formula	space group	system	theory	remark	result
TiTa4Fe5	P4/mmm	+1.2% biaxial strain in the (001) plane	r2SCAN meta-GGA	doubtful	density of states within about 0.2 eV of the Fermi level 0.600 states/eV per atom; spin polarisation near the Fermi level 59.95 %; largest spin moment on one atom 1.527 μB
SrTi2HfO6	P4/mmm, #123	under an applied pressure of 6 GPa	DFT-LDA	-	density of states within about 0.2 eV of the Fermi level 0.424 states/eV per atom
A15 V3Sn	Pm-3n	-	TM	-	density of states within about 0.2 eV of the Fermi level 1.527 states/eV per atom
Mg3Lu4Al	P4/mmm	on the lattice of Mg3Sc4Al	MS-B86bl	-	density of states within about 0.2 eV of the Fermi level 0.750 states/eV per atom
Mn3FePt4	P4/mmm, #123	-	HSE06 hybrid DFT	not the ground state; doubtful: the cell isn't fully relaxed	density of states within about 0.2 eV of the Fermi level 0.194 states/eV per atom; spin polarisation near the Fermi level -8.19 %; largest spin moment on one atom 4.388 μB
MgPd2Ag	F-43m	-	r2SCAN meta-GGA	-	density of states within about 0.2 eV of the Fermi level 0.315 states/eV per atom; mean Fermi velocity 8.194 10⁵ m/s; energy relative to the P4/mmm structure 91.39 meV/atom
Hf6SnBi2	P-62m	-1.5% uniaxial strain along [0001]	r2SCAN meta-GGA	-	density of states within about 0.2 eV of the Fermi level 0.408 states/eV per atom; energy relative to the unstrained cell 2.010 meV/atom; uniaxial stress, positive in tension -1.771 GPa
GaAl2C	P63/mmc, #194	-	r2SCAN meta-GGA	-	density of states within about 0.2 eV of the Fermi level 0.175 states/eV per atom; shear modulus (Hill average) 57.08 GPa; Young's modulus (Hill average) 147.0 GPa; elastic constant C11 270.8 GPa; elastic constant C12 74.99 GPa; elastic constant C13 25.07 GPa
AuAg2Te2	C2/m, #12	-	GGA-PBEsol	-	density of states within about 0.2 eV of the Fermi level 0.290 states/eV per atom
CoCu2Al3	P4/mmm, #123	-	LAK	-	density of states within about 0.2 eV of the Fermi level 0.165 states/eV per atom; spin polarisation near the Fermi level 22.29 %; largest spin moment on one atom 0.973 μB
CoPtNi2Si4	I4mm	+2.4% biaxial strain in the (001) plane	LDA (VWN)	-	density of states within about 0.2 eV of the Fermi level 0.382 states/eV per atom
CaAuAs	P-6m2, #187	-2.4% strain applied along the [1-100] axis	GGA-PBEsol	-	density of states within about 0.2 eV of the Fermi level 0.294 states/eV per atom; mean Fermi velocity 4.628 10⁵ m/s; energy relative to the unstrained cell 4.158 meV/atom; uniaxial stress, positive in tension -2.632 GPa
Ca2HfNb3Ir4	C222, #21	under an applied pressure of 6 GPa	DFT-LDA	-	density of states within about 0.2 eV of the Fermi level 0.387 states/eV per atom
RuPdNi2B2	Fmm2, #42	(010) in-plane biaxial strain of -0.8%	OFR2	doubtful: the average over energy may be far from the value at the Fermi level itself, and can even change the other way	density of states within about 0.2 eV of the Fermi level 0.490 states/eV per atom
PuGe	Pnma, #62	(100) in-plane biaxial strain of +0.5%	HSE06 hybrid DFT	-	density of states within about 0.2 eV of the Fermi level 0.297 states/eV per atom; spin polarisation near the Fermi level 9.88 %; largest spin moment on one atom 5.017 μB
SrMoPO2	P4/mmm, #123	under an applied pressure of 4 GPa	GGA-PBEsol	-	density of states within about 0.2 eV of the Fermi level 0.307 states/eV per atom
NbMo2C2	R-3m, #166	-	HISS	-	density of states within about 0.2 eV of the Fermi level 0.379 states/eV per atom
PdPt4	C2/m, #12	under an applied pressure of 8 GPa	LAK	-	density of states within about 0.2 eV of the Fermi level 1.702 states/eV per atom
TiAu2	I4/mmm, #139	shear strain of +2.4% between the [100] and [001] directions	GGA-PBEsol	-	density of states within about 0.2 eV of the Fermi level 0.618 states/eV per atom; mean Fermi velocity 2.021 10⁵ m/s; spin polarisation near the Fermi level 29.72 %; largest spin moment on one atom 0.224 μB; energy relative to the unstrained cell 2.387 meV/atom; shear stress 1.940 GPa
IrMoO5	Amm2, #38	under an applied pressure of 6 GPa	GGA-PBEsol	-	density of states within about 0.2 eV of the Fermi level 0.251 states/eV per atom
Mg4ZrAg5	P4/mmm, #123	(110) in-plane biaxial strain of +0.5%	DFT-LDA	-	density of states within about 0.2 eV of the Fermi level 0.485 states/eV per atom
Ba2IrRuIn4	Amm2, #38	-	N12	-	density of states within about 0.2 eV of the Fermi level 0.663 states/eV per atom
Ta2FeIr3	Cmmm	on the lattice of V2FeIr3	TM	-	density of states within about 0.2 eV of the Fermi level 0.430 states/eV per atom
Pd6Pt	C2/m	-	r2SCAN meta-GGA	-	density of states within about 0.2 eV of the Fermi level 2.000 states/eV per atom; shear modulus (Hill average) 45.45 GPa; Young's modulus (Hill average) 126.7 GPa; Poisson's ratio (Hill average) 0.393; longitudinal speed of sound in a polycrystal 4.418 km/s; transverse speed of sound in a polycrystal 1.854 km/s
RuCoAg2Al6	P3m1, #156	(10-10) in-plane biaxial strain of -2.4%	r2SCAN+rVV10+SOC	-	density of states within about 0.2 eV of the Fermi level 0.337 states/eV per atom; energy relative to the unstrained cell 15.17 meV/atom; mean in-plane stress, positive in tension -6.580 GPa
Eu4GeSTe4	I4mm, #107	-	r2SCAN meta-GGA	-	density of states within about 0.2 eV of the Fermi level 1.001 states/eV per atom; spin polarisation near the Fermi level 94.89 %; largest spin moment on one atom 6.923 μB
KNi2S2	I4/mmm, #139	-	PBEsol+SOC	-	density of states within about 0.2 eV of the Fermi level 1.151 states/eV per atom
CeNi2P2	I4/mmm	+1.6% biaxial strain in the (100) plane	GGA-PBEsol	doubtful: the average over energy may be far from the value at the Fermi level itself, and can even change the other way	density of states within about 0.2 eV of the Fermi level 1.114 states/eV per atom
Mg4MnPd5	P4/mmm, #123	-	MS-B86bl	not the ground state; doubtful	density of states within about 0.2 eV of the Fermi level 0.298 states/eV per atom
ZrIrNiSn	R3m, #160	+1.2% strain applied along the [11-20] axis	HSE06 hybrid DFT	-	density of states within about 0.2 eV of the Fermi level 0.548 states/eV per atom; mean Fermi velocity 4.386 10⁵ m/s
In2CuSn	Fm-3m, #225	under an applied pressure of 4 GPa	rSCAN	-	density of states within about 0.2 eV of the Fermi level 0.502 states/eV per atom
Pd5Ag2Te	I4mm, #107	-	HSE06 hybrid DFT	-	density of states within about 0.2 eV of the Fermi level 0.258 states/eV per atom